Simulation summary

r2SCAN gives rhombohedral Al7ScO12 in R3c a density of 3.98 g/cm³, an energy above competing phases of 47 meV/atom and a cohesive energy of 6.49 eV/atom.
r2SCAN predicts that cubic pyrochlore thulium digermanate (remark: 4f moments left out) has a net magnetic moment of 0.0 μB/atom.
HSE06 predicts that triclinic SnGa16Cd15O16N16 in P1 has a volume of 13 Å³/atom.
r2SCAN predicts that U4Zr5C9 in I4/mmm has a bulk modulus of 210 GPa.
r2SCAN+rVV10 predicts that a (121)-oriented orthorhombic Sn2RaSe5 surface in Pbam has a surface energy of 0.4 J/m2.
r2SCAN predicts that NiCu5Al4 in R-3m has a volume of 12 Å³/atom.
r2SCAN gives monoclinic Ta4Hf8Sc4C15 in P2/c (remark: the magnetic order is undecided) a net magnetic moment of 0.0 μB/atom.
r2SCAN predicts that tetragonal Ta17Se4S3 in P4mm has a density of 13.27 g/cm³, an energy above competing phases of 105 meV/atom, a cohesive energy of 6.87 eV/atom and a states at Fermi level of 0.51 per eV per atom.